- trigonal CuNiAs<sub>2</sub> (P-3m1, trigonal): DFT-PBEsol bulk modulus B 129 GPa
- orthorhombic Pt<sub>2</sub>ZnBaO<sub>6</sub> (Amm2, orthorhombic): DD-r²SCANH computed VBM–CBM gap 2.37 eV
- tetragonal BiSeO (I4/mmm, tetragonal), at 2 GPa: DFT (r2SCAN) computed VBM–CBM gap 0.65 eV
- triclinic AlGaMgSeS<sub>2</sub>Te (P1, triclinic), -0.8% biaxial strain in the (001) plane: DFT (LDA) E(ε) − E(0) 0.471 meV/atom, average in-plane stress (σ<sub>xx</sub> + σ<sub>yy</sub>)/2 (tensile > 0) -0.382 GPa